Crystal; Symmetry; System; Theory; Ordering energy from a machine-learned potential [meV/atom]
Sc3Ir3SnP2; P-62m, #189; pair: P Sn; a learned potential, in random cells that it relaxed and DFT didn't; 61
Cu7Sb; P-6m2, #187; pair: Cu Sb; a learned potential, in random cells that it relaxed and DFT didn't; 37
NiCu2Zn; P4/mmm, #123; pair: Cu Ni; a learned potential, in random cells that it relaxed and DFT didn't; 14